Task: estimate the r²SCAN result for BaScAgS2Te (Cmcm) (remark: doubtful).
Answer: harmonic mean of the directional hole effective masses 0.535 mₑ

Q: What does GGA-PBEsol give for Sc2RhAu (P4/mmm)?
A: The softest optical mode frequency at q = 0 (negative if unstable) is 82.81 1/cm.

Task: estimate the GGA-PBEsol result for NbCuZn2 (P4/mmm).
Answer: softest optical mode frequency at q = 0 (negative if unstable) 133.4 1/cm, phonon contribution to the basal-plane electrical resistivity at room temperature 7.631 μΩ cm, ρ_ph(300 K) along c 15.42 μΩ cm, EPC constant λ 0.290 and mean free path of electrons at room temperature 11.84 nm

Task: estimate the GGA-PBEsol result for Ba2CN2Cl2 (C2/m).
Answer: electron band mass 0.48 mₑ

Q: What does r²SCAN give for Rh2In2Sn (P-3m1) ((0001) plane strained biaxially by -1.5%)?
A: The DOS near E_F (about ±0.2 eV) is 0.392 states/eV per atom, the energy relative to the unstrained structure is 6.405 meV per atom and the average of the two in-plane principal stresses (tension taken as positive) is -3.610 GPa.

Task: estimate the r²SCAN result for Zr2TiNb6 (Fmmm).
Answer: crystal density 7.632 g cm⁻³, mean nearest-neighbour (NN) spacing 2.816 Å, a 4.739 Å, lattice parameter b 10.13 Å, c lattice constant 14.28 Å and average distance from Ti to its 14 nearest neighbors 3.112 Å

Task: estimate the r²SCAN result for scandium dioxide (ScO2) (P-1) (uniaxial strain ε = +2% along [001]).
Answer: a 3.462 Å, lattice parameter b 5.228 Å, c lattice constant 6.197 Å, crystal density 3.866 g cm⁻³, mean nearest-neighbour (NN) spacing 1.908 Å and minimum distance from Sc to its nearest neighbors 2.036 Å

Task: estimate the HSE result for KScTe2 (R-3m).
Answer: calculated bandgap energy 1.60 eV

Task: estimate the MACE-MPA-0 (machine-learned potential) result for ZrFe4Au (F-43m).
Answer: polycrystalline shear modulus in the Voigt-Reuss-Hill approximation 76.32 GPa, Young's modulus (Voigt–Reuss–Hill average) 200.1 GPa, elastic constant C11 269.4 GPa, elastic constant C12 129.5 GPa, elastic constant C44 80.86 GPa and VRH Poisson's ratio 0.311

Task: estimate the r2SCAN+D3(BJ) result for krypton (Kr) (P6_3/mmc).
Answer: softest optical mode frequency at q = 0 (negative if unstable) 23.79 1/cm

Task: estimate the SevenNet-0 (machine-learned potential) result for Ga4AlPSb4 (R3m).
Answer: bulk modulus B 44 GPa

Task: estimate the WC result for Ru2W2CN (I-4m2).
Answer: DOS near E_F (about ±0.2 eV) 0.867 states/eV per atom

Q: What does HSE give for InCuSe2 (R-3m)?
A: The calculated direct gap E_g,dir is 1.372 eV.
Experiment gives InCuSe2 (chalcopyrite, I-42d) a band gap of 1.02 eV (approximate).

Q: What does GGA-PBEsol give for Ti2Mn2Al3Ga (I4mm)?
A: The crystal density is 5.237 g cm⁻³, the mean nearest-neighbour (NN) spacing is 2.622 Å, the a is 3.901 Å, the c lattice constant is 14.85 Å, the average distance from Al to its 12 nearest neighbors is 2.718 Å and the average distance from Ga to its 12 nearest neighbors is 2.712 Å.

Task: estimate the TPSSh result for In4GaSb5 (Imm2).
Answer: calculated direct gap E_g,dir 0.151 eV
In the lab, Ga0.2In0.8Sb (alloy, F-43m) shows a band gap of 0.23 eV (polycrystal, 300 K, electrical and optical).

Task: estimate the HSE result for InAlN2 (P3m1) (uniaxial strain ε = +1.6% along [1-100]).
Answer: calculated direct gap E_g,dir 2.050 eV
Experimentally, Al0.5In0.5N (alloy, wurtzite, P63mc) has an optical gap of 2.56 eV (film, sputtered on sapphire, degenerate n-type 10^20-10^21 cm-3, Burstein-Moss shifted).

Q: What does SevenNet-l3i5 (machine-learned potential) give for PdAuIn2 (P4/mmm) (P = 5 GPa) (remark: doubtful: it relaxed to a cell whose proportions differ from the given one's by over 8%; without LO-TO splitting)?
A: The highest optical phonon frequency at Γ is 138 1/cm.

Task: estimate the r²SCAN result for Ba2Sr2Ti2Te7Se (P1) (remark: doubtful: the cell and its end members may not have kept one structure).
Answer: enthalpy of mixing ΔH_mix from the P21/m end members BaSrTiSe4 and BaSrTiTe4 -2.101 meV per atom

Task: estimate the MS-B86bl result for Pd3FeCu2 (P4/mmm).
Answer: heat of formation -0.15 eV/atom

Task: estimate the SevenNet-l3i5 (machine-learned potential) result for TiCu2Ga (P4/mmm) (remark: without LO-TO splitting).
Answer: highest optical phonon frequency at Γ 240 1/cm

Q: What does r²SCAN give for ScZrN2 (P4/mmm) (uniaxial strain ε = -1% along [110]) (remark: without LO-TO splitting)?
A: The highest optical phonon frequency at Γ is 527 1/cm.

Q: What does MACE-MPA-0 (machine-learned potential) give for SrCa4O5 (C2/m) (-0.8% biaxial strain in the (001) plane)?
A: The cell volume per atom is 14.6 A^3/atom.

Q: What does GGA-PBEsol give for MgZr2N (R-3m)?
A: The in-plane ρλ product is 12.08 10⁻¹⁶ Ω m² and the out-of-plane (c-axis) ρλ product is 12.36 10⁻¹⁶ Ω m².

Task: estimate the HSE result for Ba3Ca3Bi2SbH3 (R32) (P = 2 GPa).
Answer: a 8.945 Å, c lattice constant 14.34 Å, crystal density 5.390 g cm⁻³, mean nearest-neighbour (NN) spacing 2.679 Å, minimum distance from Sb to its nearest neighbors 2.959 Å and longest center-to-vertex distance in the Sb coordination polyhedron 2.959 Å